half-Heusler CoHfSb by DFT-r2SCAN -> polycrystalline shear modulus G 91.5 GPa, E_iso 229 GPa, Poisson's ratio of a randomly oriented polycrystal 0.251, elastic stiffness coefficient c11 301 GPa, elastic stiffness coefficient c12 79.1 GPa, elastic stiffness coefficient c13 79.1 GPa; vs measured: Young's modulus 192 GPa (half-Heusler, polycrystal, spark plasma sintered, PEM)
Heusler Ru2SiV by r2SCAN+D4 -> a 5.884 Å
cubic barium difluoride, with r2SCAN cell and atomic positions by HSE06, changed by as much as spin-orbit coupling changes the semilocal one -> calculated band gap 8.75 eV; vs measured: band gap 10.5 eV
Mg2Pb [Fm-3m] by vdW-DF2 -> a 7.085 Å; vs measured: a = 6.836 Å (antifluorite, 298 K)
zirconium(IV) silicate [I41/amd] by PBE0 (remark: of the electrons alone, at long wavelengths) -> optical refractive index 1.91, double refraction 0.0546; vs measured: refractive index 1.923 (zircon, at 589 nm, approximate), size of the birefringence 0.055 (zircon, single crystal, visible)
zirconium tin carbide MAX phase by DFT-PBEsol -> heat of formation -0.88 eV per atom
alpha-germanium(II) selenide [Pnma] by DFT-HSE06 (remark: of the electrons alone, at long wavelengths) -> optical refractive index 3.41, double refraction 0.263; vs measured: refractive index 4.25 (at 589 nm)
Cu12Sb4S13 [I-43m] by AM05 -> net magnetic moment μ 0.00 Bohr magnetons per atom